According to HSE06, Si-site vanadium neighboring a native C interstitial in 4H-SiC (4H polytype, charge 0, spin 1/2, on the quasi-cubic site of Si, about Cs symmetry, nucleus: V with 5 C at 1.87 to 2.04 Å, part of the defect and with the most spin) (remark: transition-metal guests' couplings missed their lab check; the orbital term is left out, and may be large) has a principal ⁵¹V hyperfine value (smallest in size) of 4.32 MHz, a principal ⁵¹V hyperfine value (middle in size) of -7.41 MHz, a principal ⁵¹V hyperfine value (largest in size) of -187 MHz and a core-polarization part of the isotropic ⁵¹V hyperfine coupling of -195 MHz.

At the HSE06 level, Ga-site vanadium in zincblende GaAs [F-43m] (charge 0, spin 1, about Td symmetry, nucleus: V with 4 As at 2.47 Å, part of the defect and with the most spin) (remark: transition-metal guests' couplings missed their lab check; the orbital term is left out, and may be large) shows a principal ⁵¹V hyperfine value (smallest in size) of -53.6 MHz, a principal ⁵¹V hyperfine value (middle in size) of -53.6 MHz, a principal ⁵¹V hyperfine value (largest in size) of -53.6 MHz and a core-polarization part of the isotropic ⁵¹V hyperfine coupling of -264 MHz.